Computed values

AgGaZr2 (#123) was studied in PET-MAD-S 1.6 (machine-learned potential), where its Voigt–Reuss–Hill shear modulus equals 32.36 GPa, its isotropic Young's modulus in the Voigt–Reuss–Hill (VRH) scheme equals 87.67 GPa, its C11 equals 127.1 GPa, its C12 equals 81.98 GPa, its C13 equals 91.34 GPa and its C33 equals 120.5 GPa. AlCuNi2 (#123) was studied in PET-OMat-S (machine-learned potential), where its Voigt–Reuss–Hill shear modulus equals 80.17 GPa, its isotropic Young's modulus in the Voigt–Reuss–Hill (VRH) scheme equals 207.8 GPa, its C11 equals 250.4 GPa, its C12 equals 111.1 GPa, its C13 equals 147.1 GPa and its C33 equals 215.2 GPa. O4VZr (#7) was studied in PET-OMat-S (machine-learned potential), where its Voigt–Reuss–Hill shear modulus equals 83.51 GPa, its isotropic Young's modulus in the Voigt–Reuss–Hill (VRH) scheme equals 218.7 GPa, its Voigt-Reuss-Hill Poisson ratio ν_VRH equals 0.309, its longitudinal sound velocity v_l (polycrystalline) equals 7.665 km s⁻¹, its transverse sound velocity v_t of the polycrystalline aggregate equals 4.028 km s⁻¹ and its Debye temperature from elastic wave velocities equals 601.5 K. Within Stillinger-Weber (force field), Cd4SSe2Te (I-42m) is found to have a Voigt–Reuss–Hill shear modulus of 29.66 GPa, an isotropic Young's modulus in the Voigt–Reuss–Hill (VRH) scheme of 74.84 GPa, a C11 of 84.68 GPa, a C12 of 36.26 GPa, a C13 of 36.25 GPa and a C33 of 83.57 GPa. MoNbRuZr (#216) was studied in MACE-MPA-0 (machine-learned potential), where its Voigt–Reuss–Hill shear modulus equals 89.37 GPa, its isotropic Young's modulus in the Voigt–Reuss–Hill (VRH) scheme equals 236.5 GPa, its C11 equals 432.2 GPa, its C12 equals 117.8 GPa, its C44 equals 60.08 GPa and its Voigt-Reuss-Hill Poisson ratio ν_VRH equals 0.323. O6Sn2Zr (#162) was studied in DFT-LDA, where its Voigt–Reuss–Hill shear modulus equals 98.96 GPa, its isotropic Young's modulus in the Voigt–Reuss–Hill (VRH) scheme equals 256.2 GPa, its C11 equals 362.3 GPa, its C12 equals 172.6 GPa and its C13 equals 155.8 GPa. Within PET-OMAD-S (machine-learned potential), A15 Mo3Sn (Pm-3n) is found to have a Voigt–Reuss–Hill shear modulus of 113.3 GPa, an isotropic Young's modulus in the Voigt–Reuss–Hill (VRH) scheme of 290.8 GPa, a C11 of 430.5 GPa, a C12 of 120.2 GPa, a C44 of 91.58 GPa and a maximum zone-centre phonon frequency ω_max of the modelled cell of 250.4 cm^-1. AgAl3Ti2 (#166) was studied in SevenNet-0 (machine-learned potential), where its Voigt–Reuss–Hill shear modulus equals 46.37 GPa, its isotropic Young's modulus in the Voigt–Reuss–Hill (VRH) scheme equals 122.8 GPa, its C11 equals 181.3 GPa, its C12 equals 83.47 GPa, its C13 equals 78.95 GPa and its C33 equals 204.8 GPa. Pb3S2Se (P-3m1) was studied in DFT-LDA, where its Voigt–Reuss–Hill shear modulus equals 34.24 GPa, its isotropic Young's modulus in the Voigt–Reuss–Hill (VRH) scheme equals 86.84 GPa, its C11 equals 106.4 GPa, its C12 equals 32.16 GPa, its C13 equals 49.18 GPa and its C33 equals 88.11 GPa. Within PET-MAD-S 1.6 (machine-learned potential), HgZn3TeSe3 (Pm) is found to have a Voigt–Reuss–Hill shear modulus of 23.30 GPa, an isotropic Young's modulus in the Voigt–Reuss–Hill (VRH) scheme of 60.93 GPa, a Voigt-Reuss-Hill Poisson ratio ν_VRH of 0.307, a longitudinal sound velocity v_l (polycrystalline) of 3.692 km s⁻¹, a transverse sound velocity v_t of the polycrystalline aggregate of 1.947 km s⁻¹ and a Debye temperature from elastic wave velocities of 219.6 K. GaZr5 (#123) was studied in MACE-MPA-0 (machine-learned potential), where its Voigt–Reuss–Hill shear modulus equals 23.68 GPa, its isotropic Young's modulus in the Voigt–Reuss–Hill (VRH) scheme equals 65.60 GPa, its C11 equals 137.6 GPa, its C12 equals 54.64 GPa, its C13 equals 92.42 GPa and its C33 equals 105.7 GPa. YAlSi2 (P-3m1) was studied in GGA-PBEsol, where its Voigt–Reuss–Hill shear modulus equals 42.62 GPa, its isotropic Young's modulus in the Voigt–Reuss–Hill (VRH) scheme equals 109.8 GPa, its C11 equals 146.3 GPa, its C12 equals 73.42 GPa, its C13 equals 55.02 GPa and its C33 equals 126.2 GPa. AlPtTi6 (#200) was studied in PET-MAD-S 1.6 (machine-learned potential), where its Voigt–Reuss–Hill shear modulus equals 40.86 GPa, its isotropic Young's modulus in the Voigt–Reuss–Hill (VRH) scheme equals 110.3 GPa, its C11 equals 195.8 GPa, its C12 equals 85.92 GPa, its C44 equals 33.46 GPa and its Voigt-Reuss-Hill Poisson ratio ν_VRH equals 0.350. CuLaO2 (#194) was studied in GGA-PBEsol, where its Voigt–Reuss–Hill shear modulus equals 26.24 GPa, its isotropic Young's modulus in the Voigt–Reuss–Hill (VRH) scheme equals 72.98 GPa, its C11 equals 165.0 GPa, its C12 equals 72.75 GPa and its C13 equals 81.00 GPa. Within PET-MAD-S 1.6 (machine-learned potential), BaAgCl6 (R-3m) is found to have a Voigt–Reuss–Hill shear modulus of 12.88 GPa, an isotropic Young's modulus in the Voigt–Reuss–Hill (VRH) scheme of 33.63 GPa, a C11 of 35.31 GPa, a C12 of 18.48 GPa, a C13 of 25.05 GPa and a C33 of 70.00 GPa. Al5Ru (#10) was studied in PET-OMat-S (machine-learned potential), where its Voigt–Reuss–Hill shear modulus equals 57.43 GPa, its isotropic Young's modulus in the Voigt–Reuss–Hill (VRH) scheme equals 147.1 GPa, its Voigt-Reuss-Hill Poisson ratio ν_VRH equals 0.281, its longitudinal sound velocity v_l (polycrystalline) equals 6.636 km s⁻¹, its transverse sound velocity v_t of the polycrystalline aggregate equals 3.664 km s⁻¹ and its Debye temperature from elastic wave velocities equals 490.0 K. Within PET-OMat-S (machine-learned potential), Ta5Cu (Cmmm) is found to have a Voigt–Reuss–Hill shear modulus of 45.73 GPa, an isotropic Young's modulus in the Voigt–Reuss–Hill (VRH) scheme of 126.5 GPa, a Voigt-Reuss-Hill Poisson ratio ν_VRH of 0.384, a longitudinal sound velocity v_l (polycrystalline) of 3.955 km s⁻¹, a transverse sound velocity v_t of the polycrystalline aggregate of 1.718 km s⁻¹ and a Debye temperature from elastic wave velocities of 223.4 K. BIn3P4 (#25) was studied in PET-MAD-S 1.6 (machine-learned potential), where its Voigt–Reuss–Hill shear modulus equals 40.72 GPa, its isotropic Young's modulus in the Voigt–Reuss–Hill (VRH) scheme equals 103.9 GPa, its Voigt-Reuss-Hill Poisson ratio ν_VRH equals 0.276, its longitudinal sound velocity v_l (polycrystalline) equals 5.341 km s⁻¹, its transverse sound velocity v_t of the polycrystalline aggregate equals 2.969 km s⁻¹ and its Debye temperature from elastic wave velocities equals 353.9 K. ordered BeZnTe0.5S1.5 (#6) was studied in GGA-PBEsol, where its Voigt–Reuss–Hill shear modulus equals 42.10 GPa, its isotropic Young's modulus in the Voigt–Reuss–Hill (VRH) scheme equals 106.7 GPa, its maximum zone-centre phonon frequency ω_max of the modelled cell equals 574.4 cm^-1, its ΔE_mix vs. Pmn21 BeZnTe2 and Pmn21 BeZnS2 equals 46.15 meV/atom, its Voigt-Reuss-Hill Poisson ratio ν_VRH equals 0.268 and its longitudinal sound velocity v_l (polycrystalline) equals 5.627 km s⁻¹. Br4ClCs2ITi (#107) was studied in PET-OMAD-S+D3(BJ) (machine-learned potential), where its Voigt–Reuss–Hill shear modulus equals 9.74 GPa, its isotropic Young's modulus in the Voigt–Reuss–Hill (VRH) scheme equals 24.57 GPa, its maximum zone-centre phonon frequency ω_max of the modelled cell equals 316.3 cm^-1, its ΔE_mix vs. I4/mmm Cs2TiBr4Cl2 and I4/mmm Cs2TiI2Br4 equals 6.306 meV/atom, its Voigt-Reuss-Hill Poisson ratio ν_VRH equals 0.261 and its longitudinal sound velocity v_l (polycrystalline) equals 2.528 km s⁻¹. Within PET-OMat-S (machine-learned potential), IrPtSn4 (#123) is found to have a Voigt–Reuss–Hill shear modulus of 25.09 GPa, an isotropic Young's modulus in the Voigt–Reuss–Hill (VRH) scheme of 69.18 GPa, a C11 of 128.0 GPa, a C12 of 85.70 GPa, a C13 of 73.28 GPa and a C33 of 136.2 GPa. Within GGA-PBEsol, ordered ZnS0.4Se0.4Te0.2 (#119) is found to have a Voigt–Reuss–Hill shear modulus of 29.34 GPa, an isotropic Young's modulus in the Voigt–Reuss–Hill (VRH) scheme of 76.72 GPa, a C11 of 115.0 GPa, a C12 of 32.06 GPa and a C13 of 53.83 GPa. Cl6CsGaPb (#149) was studied in GGA-PBEsol, where its Voigt–Reuss–Hill shear modulus equals 4.12 GPa, its isotropic Young's modulus in the Voigt–Reuss–Hill (VRH) scheme equals 11.27 GPa, its C11 equals 26.16 GPa, its C12 equals 19.34 GPa and its C13 equals 9.87 GPa. Within GGA-PBEsol, Au2ZnSnS3Se (P1) is found to have a Voigt–Reuss–Hill shear modulus of 15.68 GPa, an isotropic Young's modulus in the Voigt–Reuss–Hill (VRH) scheme of 41.58 GPa, a Voigt-Reuss-Hill Poisson ratio ν_VRH of 0.326, a longitudinal sound velocity v_l (polycrystalline) of 2.949 km s⁻¹ and a transverse sound velocity v_t of the polycrystalline aggregate of 1.498 km s⁻¹.